First-principles data

amorphous In-Zn oxide (In:Zn = 2:1), O atom (of a hydroxyl; neighbours Zn at 2.00 Å (which has 4 O), In at 2.18 Å (6 O), In at 2.26 Å (6 O); H at 1.011 Å; 1.01 Å from the defect) at interstitial H (charge +1; as a hydroxyl; nearest metals Zn at 2.3 Å, In at 2.6 Å, In at 2.7 Å, In at 2.8 Å and In at 2.8 Å), 1 eV broadening, energy scale calibrated to ZnO's measured peak by r2SCAN with a full core hole (remark: such values missed their lab check; a learned potential made the glass) -> X-ray absorption onset E_onset at the O K edge (0.25 Mb criterion) 533.53 eV, normalized first moment of the O K-edge XAS spectrum over 528–548 eV 539.60 eV, O K-edge XAS peak position (1st of 2 peaks) 536.1 eV, energy of the 2nd of 2 peaks in the O K-edge XANES 540.1 eV
near-interface Ga vacancy in a pseudomorphic Al0.25Ga0.75N/GaN(0001) heterostructure, 1.6 Å into the Al0.25Ga0.75N from interface 1, the Ga face, (0001), of GaN against Al0.25Ga0.75N, at a site bonded to 4 N by HSE06 (remark: one site in one model; the defect moves or rebonds away from this site) -> net spin moment of the cell at charge +2 1 Bohr magnetons, closest N–N distance across the vacancy at charge +2 1.43 Å, largest Hirshfeld atomic magnetic moment, on N, in charge state +2 0.58 Bohr magnetons
ordered Hf0.5Zr0.5O2 (Pc), N_{O}-Ga_{Hf} complex, polar orthorhombic phase, Hf and Zr in alternate (001) planes, charge -1, spin 1/2, on the O site with 2 Hf and 1 Zr at a mean 2.11 Å, about C1 symmetry by PBEsol on HSE06 geometries (remark: this charge is never the stable one) -> total net spin on gallium atoms -0.01 electrons, total net spin on hafnium atoms 0.00 electrons, total net spin on nitrogen atoms 0.80 electrons, total net spin on oxygen atoms 0.21 electrons, total net spin on zirconium atoms -0.01 electrons
gas-phase dissociation YH(NEtMe)2⁻ → YH(NEtMe)⁻ + NEtMe by ωB97M-V//ωB97X-D3(BJ) (remark: not checked against measurements) -> energy change on dissociation at 0 K 3.37 eV
reaction 1/14 Mo5Si3(s) + SiH2I2(g) → 5/14 MoSi2(s) + 1/2 SiI4(g) + H2(g) by optB88-vdW//rev-vdW-DF2 (remark: not checked against measurements) -> reaction energy (electronic) -0.28 eV, free energy of reaction, ΔGr, at 200 °C and a partial pressure of 1 bar for each gas -0.44 eV, free energy of reaction, ΔGr, at 300 °C and a partial pressure of 1 bar for each gas -0.47 eV, free energy of reaction, ΔGr, at 400 °C and a partial pressure of 1 bar for each gas -0.50 eV
the reaction CH3N(CH3)CH2CH2NCH3* → CH3N(CH3)CH2CHNCH3* + H* on Al-terminated Ni2Al3(10-11) by RPBE//rev-vdW-DF2 -> activation energy from the adsorbed reactant 1.42 eV
AlCl3* scission to AlCl2* + Cl* on Al-terminated RuAl (100) precovered by 5.6 Cl nm⁻², 1.07 nm² cell by optB88-vdW//rev-vdW-DF2 (remark: the same calculation in rev-vdW-DF2 missed its lab check on clean surfaces' barriers; the saddle has no imaginary mode on a rigid slab; the search may have missed a lower arrangement of the layer; the clean surface's value is doubtful) -> transition-state destabilisation relative to the clean surface, both energies referenced to the gas (positive = less stable) 0.50 eV
orthorhombic dimolybdenum carbide (Mo2C) (Pbcn), Sb impurity, rich limits set by the pure elements or spontaneous vacancies, ignoring other compounds by PBEsol on r2SCAN geometries (remark: the same calculation in r2SCAN missed its lab check; this route is in doubt) -> Mo-rich equilibrium activation enthalpy of diffusion via V_Mo, with its most stable site as the zero of energy 5.06 eV, activation energy for Mo-vacancy-mediated diffusion at equilibrium under C-rich conditions, referenced to the most stable site 4.75 eV
interstitial Cl in amorphous In-Ga-Zn oxide (In:Ga:Zn = 2:1:1), at a site where it rests at charge -1 as a chloride ion, with Cl bonded to Zn at 2.30 Å, In at 2.74 Å, In at 2.85 Å, Fermi level at the conduction band minimum, against ½Cl2 by HISS (remark: a learned potential made the glass; not checked against measurements; one site in one model; includes a lasting rearrangement of the glass) -> formation energy at charge -1 -1.72 eV
the reaction Ni(dmap)2* → Ni(CH3N(CH3)CHCH(CH3)O)(dmap)* + H* on Ni/Si-terminated NiSi(111) precovered with 2.6 Si per nm², 1.54 nm² cell, dmap: 1-dimethylamino-2-propoxide by optB88-vdW//rev-vdW-DF2 (remark: the same calculation in rev-vdW-DF2 missed its lab check on clean surfaces' barriers; the clean surface was searched harder than the layer; it binds differently on the clean surface) -> transition-state destabilisation relative to the clean surface, both energies referenced to the gas (positive = less stable) 2.84 eV
aqueous WO2(OH)-OWO2OH + HF reaction (W–O cleavage, WO3 cluster model), no further explicit waters, etchant at 1 mol/L, a path on which the metal first binds the new group by ωB97M-V/SMD//B3LYP-D4 (remark: this method missed its lab check; the metal has fewer neighbors than in many solids, so may react far more easily than its film; the metal may hold too few waters; ωB97M-V's barriers on metals are below measured ones; forms with a further bridge, which can be much lower, were left out) -> activation free energy at 25 °C (largest rise from the reactants or any earlier minimum) 42.8 kJ mol⁻¹, per-bond log10 TST rate (rate in s⁻¹) for 1 M etchant at T = 25 °C 5.3
Sc–O bond cleavage in Sc(OH)F(H2O)-OSc(OH)2(H2O) (a cluster model of Sc2O3) by OH⁻ in aqueous solution, 3 further explicit waters, etchant at 1 mol/L, hydrolysis by ωB97M-V/SMD//B3LYP-D4 (remark: this method missed its lab check; the metal has fewer neighbors than in many solids, so may react far more easily than its film; the metal may hold too few waters; ωB97M-V's barriers on metals are below measured ones; forms with a further bridge, which can be much lower, were left out) -> activation free energy at 25 °C (largest rise from the reactants or any earlier minimum) 33.5 kJ mol⁻¹, per-bond log10 TST rate (rate in s⁻¹) for 1 M etchant at T = 25 °C 6.9
single Si atom adsorbed on monolayer 1T-ZrS2 by transition-state theory on rev-vdW-DF2 with r2SCAN+rVV10's prefactor (remark: the same calculation in r2SCAN+rVV10 missed its lab check on barriers) -> jump rate per path along the easiest diffusion direction at 25 °C 6200 s⁻¹, jump rate per path along the easiest diffusion direction at 100 °C 390000 s⁻¹, jump rate per path along the easiest diffusion direction at 250 °C 4.3e+07 s⁻¹, jump rate per path along the easiest diffusion direction at 400 °C 5.9e+08 s⁻¹
amorphous Ga-Zn oxide (Ga:Zn = 2:1), O atom (bonded to 2 Ga and 1 Zn; 2.69 Å from the defect) at an O vacancy (charge 0; the missing O was bonded to 2 Ga and 1 Zn; nearest metals Ga at 1.4 Å, Zn at 1.7 Å, Ga at 1.8 Å, Zn at 3.3 Å and Ga at 3.5 Å) by LAK on r2SCAN geometries (remark: such values missed their lab check; a learned potential made the glass) -> ¹⁷O quadrupole coupling constant (C_Q) 4.57 MHz
hexagonal titanium (Ti) (P6_3/mmc), bound vacancy–helium pair by r2SCAN (remark: not checked against measurements) -> log10 of the vacancy concentration per host atom required to trap 50% of the He at 100 °C -19.1, log10 of the vacancy concentration per host atom required to trap 50% of the He at 400 °C -11.2, log10 of the vacancy concentration per host atom required to trap 50% of the He at 800 °C -7.5
4H-silicon carbide (P6_3mc), point defect Sc_{C}, 4H polytype, hexagonal (h) C site, charge +3, 2 unpaired electrons, Sc relaxed off the site, like an interstitial beside a vacancy, no free-carrier scattering, 1e20 defects/cm³ by PBEsol (partly with r2SCAN force constants) + T-matrix and Boltzmann transport (remark: the same calculation in r2SCAN missed its lab check on dopants that give free carriers; the defect's scattering is probably a little low; leaves out scattering by the defect's spin or reorientation; from a small supercell, whose images affect the defect strongly) -> lattice thermal conductivity perpendicular to the c axis at 300 K 134 W/mK, lattice thermal conductivity along the c axis at 300 K 122 W/mK
transition state of the gas-phase protolysis SiH3N(CH3)2 + (CH3)3CNH2 → SiH2(N(CH3)2)(NHC(CH3)3) + H2, singlet path by ωB97X-D3(BJ) -> hydrogen–hydrogen separation in the developing bond 1.11 Å, Mayer bond order for the newly forming hydrogen–hydrogen bond 0.45
OH-terminated anatase TiO2(001) (4.7 terminal OH nm⁻²), adsorbed product of the step O-H* + Zr(NMe2)4 → O-Zr(NMe2)3* + HNMe2, coverage 0.78 per nm² by r2SCAN on r2SCAN+rVV10 geometries (remark: the real surface's full reconstruction is left out; the product may have lower forms) -> adsorption-induced vacuum level shift ΔE_vac (relative to the surface without adsorbate) -1.10 eV
an adatom of Ni on free-standing monolayer arsenene (buckled honeycomb) by rev-vdW-DF2 (remark: not checked against measurements) -> binding energy of the free neutral atom to the sheet (positive if bound) 3.66 eV
the aqueous equilibrium [Ce(C2H6O7P2)(H2O)7]²⁺ ⇌ [Ce(C2H6O7P2)(OH)(H2O)5]⁺ + H2O + H⁺, ligand, in any protonation state: 1-hydroxyethane-1,1-diphosphonate by r2SCAN-D4/SMD//B3LYP-D4 with no outer waters and a literature proton hydration energy (remark: the same calculation in ωB97M-V/SMD missed its lab check; the method's mean absolute error on like measurements is 4.0 log units) -> ionisation constant pKa at 25 °C -2.6
arsenic on the gallium site near the Al2O3/arsenic-terminated GaAs(001) interface, 8.1 Å into the GaAs from interface 2, the lower As-terminated (001) face of GaAs against Al2O3, at a site bonded to 4 As by r2SCAN (remark: one site in one model; the same calculation in HSE06 missed its lab check) -> Fermi level position above the GaAs VBM where the stable charge state changes between +2 and +1 0.07 eV, Fermi level position above the GaAs VBM where the stable charge state changes between +1 and 0 0.44 eV
isolated Y adatom on the bare AlN(10-10) surface by transition-state theory on PBEsol with r2SCAN+rVV10's prefactor (remark: the same calculation in r2SCAN+rVV10 missed its lab check on barriers) -> hopping rate per path in the second easiest direction at 25 °C 8.3e-35 s⁻¹, hopping rate per path in the second easiest direction at 100 °C 2.5e-25 s⁻¹, hopping rate per path in the second easiest direction at 250 °C 1.6e-14 s⁻¹, hopping rate per path in the second easiest direction at 400 °C 1.5e-08 s⁻¹
InGaZnO4, recoiling O atom, layered, Ga/Zn-ordered structure, axes b < a < c, bonded to 2 Ga and 2 Zn, 182-atom cell at 0 K, kicked about 3° off [010], 33° from pointing at a bonded neighbour, on a line that passes 0.2 Å from the O atom 3.3 Å ahead, one trajectory after a recoil of 17.2 eV by r2SCAN molecular dynamics (remark: may be off, as a trajectory didn't conserve energy well) -> recoil atom displacement after 28.59 fs 2.47 Å, recoil atom displacement after 41.48 fs 2.75 Å, recoil atom displacement after 63.89 fs 2.70 Å, recoil atom displacement after 93.38 fs 2.88 Å, recoil atom displacement after 138.98 fs 3.08 Å, recoil atom displacement after 209.51 fs 3.37 Å
the gas-phase addition Mo((CH3)3CN)2(N(CH3)2)2 + N2H4 → Mo((CH3)3CNH)((CH3)3CN)(N(CH3)2)2(NH2NH) by ωB97X-D3(BJ) -> entropy change of the reaction at 298 K and 1 bar -206.4 J/(mol K), zero-point energy correction to the reaction enthalpy 8.8 kJ mol⁻¹